Computed values

Formula; System; Functional; Remark; Energy cost of removal at the easiest site found, with any ligands abstracted from the surface [eV]
clean p(2×2)-reconstructed Ge(100) surface with asymmetric (buckled) dimers after uptake of 3.1 Br atoms/nm²; removal of one surface atom as GeBr(g), surface area of 1.28 nm² per cell; rev-vdW-DF2//r²SCAN+rVV10; "not checked against measurements; an upper bound"; 3.67
H-covered Rh(111) at a coverage of 4.0 H atoms/nm², starting from the clean surface; removal of one surface atom as Rh(g), surface area of 0.75 nm² per cell; RPBE//r²SCAN+rVV10; "not checked against measurements; an upper bound; its electronic state is in doubt; r2SCAN+rVV10's magnetism here may be an artefact"; 6.04